First-principles data

When the (001) surface of PdSn₄ intermetallic (Ccce) (6.5 Å thick) is calculated with PET-OMat-S (machine-learned potential), the surface energy is 0.54 J/m2.
When the (0001) surface of geikielite (MgTiO₃) (14.0 Å thick) is calculated with r²SCAN, the surface energy is 2.13 J/m2.
When the (001) surface of naquite (FeSi) (15.6 Å thick) is calculated with PET-OMat-S (machine-learned potential), the surface energy is 2.22 J/m2.
When the ferroelectric LiTaO₃ (112̄0) surface (7.7 Å thick) is calculated with PBE (remark: doubtful: it includes the strain energy of another functional's geometry), the surface energy is 1.31 J/m2.
When the (001) surface of rock-salt YSb (Fm-3m) (9.3 Å film) is calculated with PBE, the surface energy is 0.54 J/m2.
When the Ge₂SiC (112̄0) surface (R3m) (5.3 Å thick) is calculated with PBE (remark: doubtful: it includes the strain energy of another functional's geometry), the surface energy is 0.70 J/m2.
When the (001) surface of GdN (Fm-3m) (9.8 Å film) is calculated with SevenNet-0 (machine-learned potential), the surface energy is 0.71 J/m2.
We ran PBEsol on the (10-10) surface of hexagonal Na3Bi (P63/mmc) (9.4 Å film) and found that its surface energy is 0.59 J/m2.